Calculated properties

Compound; System; Functional; qB(reacting Si, TS) [e]; qB(reacting F, TS) [e]
Co(0001) clean surface; "reaction F* + SiF3* → SiF4 (ligand's removal by a reducing agent's fragment; following SiF4 → SiF3* + F*; the grafted Si is bonded to one Co of the surface), 0.84 nm² cell"; r2SCAN+rVV10; 2.82; -0.84